DFT results

At the r²SCAN on r²SCAN+rVV10 geometries level, a C atom (in C11H10Co2O5; bonded to O and Co) of the adsorbed product of the step CCTBA → CO* + C11H10Co2O5* (CCTBA dissociates at its Co-C bond) on clean Cu(111) surface (coverage 1.14 per nm²) (remark: the product may have lower forms) shows a Q<sub>Bader</sub> of C (ground state) of 1.04 e, a QTAIM charge of C in the presence of the core hole, including the hole's charge of 0.39 e and a screening electrons gained by the adsorbate with the core hole (Bader count, which overstates charge transfer) of 0.96. According to DFT (r2SCAN), an As–Si defect pair (As<sub>Ga</sub>–Si<sub>Ga</sub>) in GaAs (charge +1, Cs symmetry, local vibrational mode: the 3rd highest of 3) (remark: the cell may be too small) has a KE(defect Si)/KE(mode) of 0.81, a fraction of the mode's kinetic energy on an As atom 2.40 Å from the defect's Si (larger fraction of 2 such atoms) of 0.08, a proportion of the vibrational mode's kinetic energy carried by an As neighbour 2.40 Å away from the Si of the defect (lesser share of 2 such neighbours) of 0.08 and a vibration angle of the defect's Si atom from a ⟨110⟩ direction of 0 degrees. At the r²SCAN ΔSCF on r²SCAN+rVV10 geometries level, a surface Ti atom (bonded to 8 Si, and to F of the adsorbate; 0.2 Å above the adsorbate-free surface's top heavy atom; one of 2 alike) beside reacted SF4 (split into S (on Si and Ti), 3 × F (on Ti) and F (on Si and Ti)) on bare TiSi<sub>2</sub> (001) substrate (C54 phase) (coverage 0.64 per nm²) (remark: its lab check passed, but had no case like this; the thin slab distorts; the surface is metastable, as it has a lower form; other products may be lower) shows a Ti 2p3/2 core-level shift with respect to the substrate line of 1.13 eV, an initial-state contribution to the substrate-referenced titanium 2p3/2 binding-energy shift of 1.26 eV and a screening component of the substrate-referenced titanium 2p3/2 binding-energy shift of -0.13 eV. At the r²SCAN+rVV10 level, zinc-doped ZrO<sub>2</sub>, antipolar orthorhombic phase (Pbca), 3.12% of cation sites doped, 1.56% of oxygen sites vacant as compensation (clamped to the polar phase's (111) plane at -2% biaxial strain, in its own lowest orientation, one quasi-random Zr31ZnO63 cell) shows an average effective coordination number of Zn of 5.6, an average bond length of Zn of 2.118 Å, an average effective coordination number of Zr of 6.7, an average bond length of Zr of 2.134 Å, an average effective coordination number of O of 3.4 and an average bond length of O of 2.132 Å. At the r²SCAN+rVV10 level, Hf<sub>0.5</sub>Zr<sub>0.5</sub>O<sub>2</sub>, polar orthorhombic Pca21 structure, O sublattice 3.12% vacant with no charge compensation ((001) film at -2% biaxial strain, one quasi-random Hf16Zr16O62 cell, uniform polarization reversal with the polar and spacer layers swapping roles) (remark: not checked against measurements) shows an energy difference between the reversed and initial states at fixed dopant positions of 11.4 meV per formula unit and a half of the polarisation reversal 2P_s along the c-axis of 60.9 μC cm⁻². At the r²SCAN with HSE06 band edges level, Au incorporated on the Nb sublattice in rhombohedral NbLiO<sub>3</sub> in R3c (remark: spin-orbit coupling matters here, and is left out; less sure for a partly filled d or f shell; a charge may not be stable; the host's gap is unsure) shows a (2-/3-) level relative to the valence band maximum of 3.40 eV, a (2-/3-) level's depth below the conduction band minimum of 1.63 eV, a (3-/4-) level relative to the valence band maximum of 3.60 eV and a (3-/4-) level's depth below the conduction band minimum of 1.43 eV. According to ωB97M-V/SMD//B3LYP-D4, the aqueous cleavage of the Si-O bond of Si(CH3)(OH)2-OSiH3 (a cluster model of a low-k organosilicate) by acid hydrolysis with H3O⁺ (no further explicit waters, etchant at 1 mol/L, associative path) (remark: this method missed its lab check; with so few waters the barrier may be far off) has a gas-phase electronic component of the free-energy barrier at 25 °C of 15.3 kJ mol⁻¹, a solvation contribution to the Gibbs free energy of activation (implicit solvent, 25 °C) of 54.5 kJ mol⁻¹, a ΔZPE term of the free-energy barrier ΔG‡ at 25 °C of -2.1 kJ mol⁻¹, a thermal correction to ΔH‡ at 25 °C (ZPE not included) of 0.4 kJ mol⁻¹ and an activation entropy term −TΔS‡ at 25 °C of 1.5 kJ mol⁻¹. At the DFT (r2SCAN) level, an extra K atom in amorphous Ta50Si20N30 (relaxed from the largest voids, mean over sites) (remark: this method missed its lab check; a learned potential made the glass; other atoms move most in some hops; single hops understate the barrier to diffusion) shows an energy barrier of the most facile single hop of 2.12 eV and an E<sub>sol</sub>(TS) of the lowest-barrier hop, ref. bulk K of 5.17 eV. At the DFT (r2SCAN) level, Si in an interstitial position in zinc-blende ZnS (remark: this charge state isn't settled) shows a Bader charge of the Si atom in charge state 0 of 0.76 e and a Bader charge of the Si atom in charge state -1 of 0.44 e. According to RPBE//rev-vdW-DF2, the reaction Hf(CH3)2Cp2* → Hf(CH3)2(Cp)* + (Cp)* on Hf/N-terminated HfN(100) (remark: this method puts whole depositions too far uphill; an adsorbed state has a lower form, perhaps behind a barrier) has a ΔE<sub>r</sub> (each adsorbed species calculated separately) of -0.77 eV. According to rev-vdW-DF2//r²SCAN+rVV10, the etch step *Al + *OH + HI(g) → *Al-I + H2O(g) (HI turning OH into H2O) on (10-10)-oriented AlN with one Al–OH bond per surface Al and one N–H bond per surface N (0.93 nm² cell) (remark: not checked against measurements; a higher saddle may lie on the way; no saddle was found; the surface is metastable, as it has a lower form) has an energy barrier measured from the path's initial state of 0.75 eV. At the harmonic transition-state theory on RPBE//rev-vdW-DF2 level, the reaction MoH2(EtCp)2* → MoH2(EtCp)* + (EtCp)* on Mo(110) precovered with 1.7 (EtCp) per nm² (1.75 nm² cell) (remark: an adsorbate's ring lies on the surface, and has nearly left its metal; only an estimate, as no saddle converged; may be too fast, as any rise to the separated fragments isn't counted) shows a log10(k<sub>1</sub>/s⁻¹), forward step, T = 200 °C of 3.6, a log10(k<sub>1</sub>/s⁻¹), forward step, T = 300 °C of 5.2 and a log10(k<sub>1</sub>/s⁻¹), forward step, T = 400 °C of 6.3.